Mn_Al at the CSL interface between Al₃Sc(111) and wurtzite AlN(0001̄) with N termination of the AlN, one solute per 1.16 nm² of interface, lattice-matched at 4:13 surface cells with a 13.9° twist, mismatch strain of 3.2% and 3.2% taken up by AlN; r2SCAN meta-GGA (remark: not checked against measurements; an idealized interface, with no sites tried inside the AlN; the conductor would break within itself first; the fracture surfaces are metastable); energy to move a solute from a substitutional site in bulk Al₃Sc to the Al₃Sc fracture surface (negative if bound) -0.16 eV
Sc-site Mn at the commensurate Al₃Sc(111)/TiN(111) heterointerface, Ti-terminated on the TiN side, one solute per 0.87 nm² of interface, lattice-matched at 1:4 surface cells with a 0° twist, mismatch strain of -3.4% and -3.4% taken up by TiN; r2SCAN meta-GGA (remark: not checked against measurements; an idealized interface, with no sites tried inside the TiN; the conductor would break within itself first); solute energy on the TiN fracture surface minus that on a substitutional site in bulk Al₃Sc 1.26 eV
Ru substitution for Al at the coincidence-lattice interface between Al₃Sc(111) and O-terminated α-quartz SiO₂(0001), one solute per 0.87 nm² of interface, lattice-matched at 3:4 surface cells with a 30° twist, mismatch strain of 1.7% and 1.7% taken up by SiO₂; r2SCAN meta-GGA (remark: not checked against measurements; an idealized interface, with no sites tried inside the SiO2; the partner has distorted; a lower structure may exist; the conductor would break within itself first; the fracture surfaces are metastable; the bare oxygen-rich face may have a lower form); energy to move a solute from a substitutional site in bulk Al₃Sc to the Al₃Sc fracture surface (negative if bound) 0.05 eV